First-principles data

Task: estimate the r2SCAN with HSE06 band edges result for a Ge-on-Te antisite defect in BaGeTeO6 (P-6c2, No. 188).
Answer: unpaired electrons (charge +1) 1, unpaired electrons (charge -1) 1 and unpaired electrons (charge -2) 0.00

Q: What does r2SCAN with HSE06 band edges give for C replacing O in rhombohedral alite (C3S) (Wyckoff site 9b, x = 0.12, y = 0.88, z = 0.46) (remark: The perfect crystal gains by a distortion that a defect or a carrier set off in another calculation, so it is probably unstable at 0 K, and these numbers are for the undistorted form)?
A: The unpaired electrons (charge +3) is 1, the unpaired electrons (charge +2) is 0.00, the unpaired electrons (charge +1) is 1, the unpaired electrons (charge 0) is 0.00, the unpaired electrons (charge -1) is 1 and the unpaired electrons (charge -2) is 0.00.

Q: What does r2SCAN with HSE06 band edges give for La replacing Sr in Sr2PO3N (Pnma, No. 62) (direct coordinates 0.01 0.25 0.2, Wyckoff symbol 4c) (remark: further charges may be stable)?
A: The unpaired electrons (charge +1) is 0.00 and the unpaired electrons (charge 0) is 1.

Task: estimate the r2SCAN with HSE06 band edges result for the Zn vacancy in Ruddlesden-Popper Zn2K3F7 (remark: further charges may be stable).
Answer: unpaired electrons (charge -1) 1 and unpaired electrons (charge -2) 0.00

Task: estimate the r2SCAN with HSE06 band edges result for Fe replacing Ta in TaGaSrO5 (C2/c, No. 15).
Answer: unpaired electrons (charge +1) 4, unpaired electrons (charge 0) 3, unpaired electrons (charge -2) 5 and unpaired electrons (charge -3) 4

Q: What does r2SCAN+rVV10 with HSE06 band edges give for O replacing Sb in MgCaSrSbAs (Cmc21, No. 36)?
A: The unpaired electrons (charge +1) is 0.00, the unpaired electrons (charge 0) is 1 and the unpaired electrons (charge -1) is 0.00.

Task: estimate the r2SCAN with HSE06 band edges result for Si replacing As in MgAs2 (I4122, No. 98).
Answer: unpaired electrons (charge +1) 0.00, unpaired electrons (charge 0) 1 and unpaired electrons (charge -1) 0.00

Task: estimate the r2SCAN+rVV10 with HSE06 band edges result for a N-on-F antisite defect in PNF2 (Cmc21, No. 36).
Answer: unpaired electrons (charge +1) 1, unpaired electrons (charge 0) 0.00, unpaired electrons (charge -1) 1 and unpaired electrons (charge -2) 0.00

Task: estimate the r2SCAN with HSE06 band edges result for F on O's site in Hg6Si2O7 (C2/m) (site 8j at 0.19 0.18 0.26).
Answer: unpaired electrons (charge +1) 0.00, unpaired electrons (charge 0) 1 and unpaired electrons (charge -1) 0.00

Task: estimate the r2SCAN+rVV10 with HSE06 band edges result for the Sb self-interstitial in GaNa3K6Sb4 (P63/mmc, No. 194).
Answer: unpaired electrons (charge +1) 0.00, unpaired electrons (charge 0) 1, unpaired electrons (charge -1) 0.00 and unpaired electrons (charge -2) 1

Q: What does r2SCAN with HSE06 band edges give for vanadium replacing Mg in MgSrGe (Pnma, No. 62)?
A: The unpaired electrons (charge +1) is 2, the unpaired electrons (charge 0) is 3 and the unpaired electrons (charge -1) is 4.

Q: What does r2SCAN with HSE06 band edges give for a Cd-on-S antisite defect in Cd2MgS3 (Imm2, No. 44) (Wyckoff site 2b, x = 0, y = 0.5, z = 0.27)?
A: The unpaired electrons (charge +4) is 0.00, the unpaired electrons (charge +3) is 1 and the unpaired electrons (charge +2) is 0.00.

Task: estimate the r2SCAN with HSE06 band edges result for Si on V's site in GaVO4 (Cmcm).
Answer: unpaired electrons (charge +1) 0.00, unpaired electrons (charge 0) 1 and unpaired electrons (charge -1) 0.00

Q: What does r2SCAN with HSE06 band edges give for interstitial O in cubic Y2O3 (Ia-3)?
A: The unpaired electrons (charge +1) is 1, the unpaired electrons (charge 0) is 0.00 and the unpaired electrons (charge -2) is 0.00.

Task: estimate the r2SCAN with HSE06 band edges result for Cl replacing O in hexagonal zinc metatitanate (remark: further charges may be stable).
Answer: unpaired electrons (charge +1) 0.00 and unpaired electrons (charge 0) 1

Task: estimate the r2SCAN with HSE06 band edges result for the Sb vacancy in RhSr2SbO6 (P21/c, No. 14) (remark: further charges may be stable).
Answer: unpaired electrons (charge 0) 1, unpaired electrons (charge -1) 4, unpaired electrons (charge -2) 1, unpaired electrons (charge -3) 2 and unpaired electrons (charge -4) 1

Q: What does r2SCAN with HSE06 band edges give for the Ba self-interstitial in barium tungsten oxide-II (remark: further charges may be stable)?
A: The unpaired electrons (charge +2) is 0.00 and the unpaired electrons (charge +1) is 1.

Q: What does r2SCAN with HSE06 band edges give for F replacing O in ilmenite-type VCuO3 (R-3, No. 148) (remark: further charges may be stable)?
A: The unpaired electrons (charge +1) is 0.00 and the unpaired electrons (charge 0) is 1.

Q: What does r2SCAN with HSE06 band edges give for Si replacing Al in Al11O15N (P1, No. 1) (site 1a: 0.52 0.24 0.86)?
A: The unpaired electrons (charge +1) is 0.00, the unpaired electrons (charge 0) is 1 and the unpaired electrons (charge -1) is 0.00.

Q: What does r2SCAN with HSE06 band edges give for the Ba vacancy in barium zinc diphosphate (BaZnP2O7) (P-1, No. 2) (remark: further charges may be stable)?
A: The unpaired electrons (charge +1) is 1, the unpaired electrons (charge 0) is 0.00, the unpaired electrons (charge -1) is 1 and the unpaired electrons (charge -2) is 0.00.

Q: What does r2SCAN with HSE06 band edges give for Mo replacing Sb in Ba4Sb6O19 (I23, No. 197)?
A: The unpaired electrons (charge +1) is 0.00 and the unpaired electrons (charge 0) is 1.

Q: What does r2SCAN with HSE06 band edges give for N replacing S in paracostibite (cobalt sulfoantimonide)?
A: The unpaired electrons (charge 0) is 1 and the unpaired electrons (charge -1) is 0.00.

Q: What does r2SCAN with HSE06 band edges give for Co on Cu's site in Cu2In2Se3S (C2) (remark: further charges may be stable)?
A: The unpaired electrons (charge +1) is 3.

Q: What does r2SCAN+rVV10 with HSE06 band edges give for Cr replacing Mg in Mg2BaP2 (P-3m1, No. 164)?
A: The unpaired electrons (charge +2) is 2, the unpaired electrons (charge +1) is 3, the unpaired electrons (charge 0) is 4 and the unpaired electrons (charge -1) is 5.